DFT results

| crystal | symmetry | case | functional | energy of formation [eV] |
|---|---|---|---|---|
| BaSrGe<sub>2</sub>O<sub>6</sub> | #123 | Ge<sub>Sr</sub><sup>0</sup>, 40-atom supercell, referenced to the pure elements | DFT (PBEsol) | 5.42 |